crystal; space group; case; method; remark; result
Rh5NbSi; P4/mmm, tetragonal; neutral Rh_Nb, 28-atom supercell, referenced to the pure elements; r2SCAN; -; defect formation enthalpy ΔH_f 3.0 eV
In3NiPt2La3; P31m, trigonal; neutral Ni_Pt, 27-atom supercell, referenced to the pure elements; PBEsol; -; defect formation enthalpy ΔH_f 1.6 eV
GaIn2Co4Ru; I4mm, tetragonal; -; r2SCAN; -; net spin moment 0.7 Bohr magnetons per atom
Ni2TiHfSi2; R3m, rhombohedral; neutral V_Si (4-fold site), 24-atom host supercell; HLE17; -; calculated electronic gap between occupied and empty levels 0.000 eV
Ir5Cr(10-10) surface; P-62m, hexagonal; 16.2 Å thick film; PBEsol; -; calculated electronic band gap 0.0 eV
rock-salt lutetium monosulfide; -; Cl_S, dopant: Cl, 12.5%; PBEsol; doubtful: the k-mesh, or the interpolation on it, may be too coarse; mean density of states in a window of roughly ±0.4 eV centred on E_F 0.422 states/eV per atom
SnCsF2Br(010) surface; Cm, monoclinic; 10.7 Å thick film; r2SCAN; doubtful: it includes the strain energy of another functional's geometry; surface formation energy 0.1 J/m^2
Pd2AuBi; Fm-3m; Sb substituting for Bi, 1 in 8; r²SCAN+SOC; -; substitutional energy -0.6 eV